Calculated properties

Cs2BeO2 (P21/c) by HSE06 -> calculated band gap 4.14 eV
Th4B2C5(111) surface (C2/m, monoclinic) by r²SCAN -> workfunction 2.71 eV
hexacelsian (BaAl2Si2O8) (P-3, trigonal), (0001) slab by r²SCAN -> ionization potential (IP) 5.00 eV
ordered Cd0.75Zn0.25Se (P-43m, cubic), temperature: 300 by HSE06 -> HSE06 lattice thermal conductivity κ_lat in the c direction at room temperature from the phonon Boltzmann equation 6.88 W/m-K
Sb2OS2(001) surface (P4/nmm, tetragonal) by r2SCAN+rVV10 -> specific surface energy 0.25 J m-2
CrTiVTe4 (chromium titanium vanadium telluride) (Cm, monoclinic) by HSE06 -> calculated band gap 0.13 eV
Hf4CuSi3 (hafnium copper silicide) (Pmm2, orthorhombic) by r²SCAN -> volume 17.0 Å^3/atom
RbCuO2 (rubidium copper oxide) (Cmcm, orthorhombic) by strained cells' stresses (r2SCAN+U) -> longitudinal elastic modulus (AMSET input) 59 GPa
HoCu2In intermetallic (Fm-3m, cubic) by r²SCAN -> density 9.61 g/cm3, decomposition energy ΔE_d (compound minus competing phases) 31 meV per atom, density of states at the Fermi energy 0.32 per eV per atom
Hf5Sn3O (hafnium tin oxide) (P6_3/mcm, hexagonal) by r²SCAN -> mean interband contribution to Im ε between 800 and 2500 nm 27.0, ⟨σ_abs⟩/V over the 700–1350 nm band for a small sphere in H₂O 6.0 μm² per μm³, ⟨σ_abs⟩/V over the 400–700 nm band for a small sphere in H₂O 12.9 μm² per μm³
C2F4 (P2_1/c, monoclinic) by BSE on r2SCAN -> carbon K-edge XANES linear dichroic signal 14.59 Mb, BSE core-exciton binding energy of the first C K-edge peak 7.0 eV
CuAl3As2Se2 (P-4m2, tetragonal) by r²SCAN -> r2SCAN Boltzmann-transport lattice thermal conductivity κ_l along the best-conducting direction at room temperature 12.48 W/m-K